Simulation summary

crystal & symmetry & case & theory & result \\
\hline
PbTl2GeTe2 & - & sheet, two layers, turned 180°, Te over Tl & LDA & work function Φ 5.22 eV \\
Cd$_3$HgSe$_2$Te$_2$ & P3m1, No. 156 & - & PBEsol & cell volume per atom 31.3 Å³/atom \\